| Formula | Space group | Case | Functional | Remark | Magnetic moment [Bohr magnetons per atom] | lab value |
|---|---|---|---|---|---|---|
| Fe3Al2Pb | P-6m2 | - | r2SCAN | - | 1.01 | - |
| InFeB$_{2}$O$_{6}$ | No. 148 | -2% uniaxial strain along [11-20] | r2SCAN | not the ground state | 0.50 | - |
| CrPb$_{2}$ | No. 180 | - | PBEsol | not the ground state | 1.36 | - |
| BaSrLaRuO$_{6}$ | No. 146 | +3% uniaxial strain along [11-20], other dimensions held | SCAN0 | not the ground state | 0.30 | - |
| cesium hexafluoroosmate(V) | No. 166 | - | MS-B86bl | - | 0.38 | - |
| NiCoS$_{2}$ | No. 115 | - | optB88-vdW | - | 0.00 | - |
| Ti$_{2}$Ge$_{2}$O$_{7}$ | No. 12 | on the lattice of Ti2Si2O7 | PBEsol | - | 0.18 | - |
| Ba$_{2}$V$_{2}$Se$_{2}$OF$_{2}$ | No. 139 | - | PBEsol+SOC | not the ground state | 0.55 | - |
| PbRe$_{2}$O$_{6}$ | No. 162 | - | PBEsol+U+SOC | - | 0.20 | - |
| LiNiBr$_{4}$ | No. 82 | - | AM05 | - | 0.00 | - |
| B2 CoFe | No. 221 | -2.4% biaxial strain in the (110) plane | r²SCAN-L | - | 2.27 | unstrained CoFe (Pm-3m): saturation moment per atom 2.42 μB (ordered alloy) |
| Ca$_{2}$Co$_{3}$Au | No. 166 | -1% biaxial strain in the (10-10) plane | HSE06 | - | 0.72 | - |
| VCr2S6 | P-31m | - | HSE06 | - | 0.58 | - |
| VCoSb | No. 216 | at 2.5 GPa | PBEsol+SOC | - | 0.33 | VCoSb (C1_b half-Heusler, F-43m) at ambient pressure: saturation moment per atom 0.06 μB |
| Hf$_{2}$Mn$_{3}$Ir | No. 166 | -3% biaxial strain in the (11-20) plane | HSEsol | not the ground state | 1.37 | - |
| MnCuZn6 | P4/mmm | -1% biaxial strain in the (001) plane | PBEsol | doubtful: it relaxed to a cell whose proportions differ from the given one's by over 8% | 0.36 | - |